## MnP-type PdSi, (010) slab, film 10.4 angstroms in thickness
DFT-PBE results
remark: doubtful: it includes the strain energy of another functional's geometry
specific surface energy: 1.44 J m-2

## monoclinic Hf2ZrS4Se2 (C2/m, No. 12), two-dimensional (2D) nanosheet, 2 layers thick
PBE+D3(BJ) results
cleaving energy: 0.42 J m-2

## orthorhombic InSe (Pnnm, No. 58), (010) slab, film 22.2 angstroms in thickness
PET-MAD-S 1.6 (machine-learned potential) results
specific surface energy: 0.78 J m-2

## ZrSn3O8 (I-42m)
DFT-r2SCAN results
crystallographic density Dx: 6.959 g/cm^3
average nearest-neighbor distance: 2.013 Å
lattice parameter along the a axis: 5.048 Å
cell parameter along the c axis: 10.77 Å
mean nearest-neighbour (NN) distance of zirconium for a coordination number of 4: 2.094 Å
mean nearest-neighbour (NN) distance of tin for a coordination number of 4: 2.013 Å